Calculated properties

r²SCAN gives the (100) TaNb₃Ru₄ surface (P4/mmm, No. 123) (terminated by a half-occupied layer of Ru, with TaNb₃ beneath) a surface energy σ of 2.52 J m-2.
HSE gives V_P in Ga₇AlP₈ (F-43m, No. 216) (Wyck. 16e, frac. coords [0.88, 0.88, 0.88]) (remark: further charges may be stable) a (−/3−) level relative to the valence band maximum of 1.83 eV and a (−/3−) level's depth below the conduction band minimum of 0.44 eV.
HSE gives the (010) Ca₂Bi₂O₅ surface (P-1, No. 2) (CaBi-terminated, with BiO beneath, from the bulk band edges) an E_vac − E_CBM of 1.67 eV.
r2SCAN with HSE06 band edges gives Cl_O in LaSb₃O₉ (Cmcm, No. 63) (8f site at (0, 0.16, 0.62), most favorable growth conditions for the defect) (remark: further charges may be stable) an E_form at the VBM (q = +1) of -0.99 eV and an E_form at the VBM (q = -1) of 5.64 eV.
HSE predicts that Fᵢ-Fᵢ in zinc blende SiGe (atomically ordered alloy) (remark: F_i–F_i(0) can rearrange into a lower defect; F_i(+1) can rearrange into a lower defect; F_i can rearrange into a lower defect) has an association energy (Fᵢ[−] + Fᵢ[+] ⇌ (Fᵢ–Fᵢ)[0], energy cost of separating the pair) of 1.16 eV.
HSE gives N_O in Si₂N₂O (Cmc2₁, No. 36) (remark: shallow levels aren't counted) a highest stable charge state of 1 e and a lower limit of the stable charge-state range of -1 e.
r²SCAN gives the (101) surface of Tb5S7 (C2/m) (ending in S over S, S and Tb) a work function Φ of 3.87 eV.
r²SCAN predicts that the (101) Ni₄Ir₃ surface (I4/mmm, No. 139) (Ni-terminated, with Ir, Ni, Ir, Ni and Ir beneath) has a tensile surface stress τ averaged over in-plane directions of 2.0 N/m.
r²SCAN predicts that the (101) Ba₂Mn₂OSe₂F₂ surface (I4/mmm, No. 139) (terminated by a half-occupied layer of Se, with Mn beneath, from the bulk band edges) has a valence band maximum below the vacuum level of 4.72 eV.
HSE predicts that the (110) Al₄C₂SeS surface (I-4, No. 82) (Al-terminated, with CS beneath, from the bulk band edges) has a valence band maximum below the vacuum level of 6.06 eV.
r²SCAN gives the (10-10) Ru surface (Ru-terminated, with Ru beneath) an outward displacement of the outermost Ru atoms relative to the slab centre of -0.11 Å.
r²SCAN gives the (0001) surface of layered LiRhO2 (R-3m) (ending in half a plane of Li over O) an outward displacement of the outermost Li atoms relative to the slab centre of -0.45 Å.
r²SCAN gives the (001) Mg₃Au₂Sn surface (P4/mmm, No. 123) (Mg-terminated, with Au, Mg and Au beneath) a work function Φ of 3.20 eV.
r2SCAN with HSE06 band edges gives V_Zn in 10H-ZnS (on the 2b lattice site, (x, y, z) = (1/3, 2/3, 0.1)) a ZPL (e⁻ capture at q = -1) of 2.05 eV, a lattice reorganization energy λ (e⁻ capture, initial q = -1) of 0.43 eV, a mean phonon energy of the q → q − 1 electron-capture transition with q = -1 of 30 meV, a HR factor S, lower limit (e⁻ capture, charge state -1) of 14.2, a classical energy barrier to non-radiative electron capture by the defect in charge state -1 of 1.54 eV and a peak emission energy Eem for electron capture at charge -1 (if radiative) of 1.62 eV.
HSE gives the (1-10) ZnV₃O₈ surface (P1, No. 1) (O-terminated, with O and Zn beneath, from the bulk band edges) an E_vac − E_CBM of 5.05 eV.
r²SCAN predicts that the (211) LiSr₄B₃N₆ surface (Im-3m, No. 229) (terminated by a half-occupied layer of N, with a half-occupied layer of Sr₂B₂, N, a half-occupied layer of N and LiSr₂B beneath) has a surface energy σ of 0.96 J m-2.